Calculated properties

AlCrSe<sub>4</sub>Zn in Imma, #74 by r2SCAN meta-GGA => crystal density 5.19 g/cm³, formation energy ΔE<sub>cp</sub> relative to the most competing phases 16 meV/atom, cohesive energy per atom 3.58 eV/atom
BIr<sub>3</sub> in P6<sub>3</sub>/mmc, #194 by r2SCAN meta-GGA => E<sub>f</sub> -0.1 eV/atom